| Compound | Symmetry | Functional | Calculated band gap [eV] |
|---|---|---|---|
| Tl2MgS2 | Ibam | HSE06 | 1.98 |
| SiBAsO6 | P21 | HSE06 | 6.75 |
| ScAuGe | P6_3mc | r2SCAN | 0.00 |
| Nb4Ru4Si7 | I4/mmm | r2SCAN | 0.00 |
| Cs4NiPtAs4 | Amm2 | r2SCAN | 0.60 |
| Li29MgZnO(CN2)15(NH2) | Cm | HSE06 | 4.57 |
| FeCo5Ge3 | P6_3/mcm | r2SCAN | 0.00 |
| Ti3O3N2 | Immm | HSE06 | 1.91 |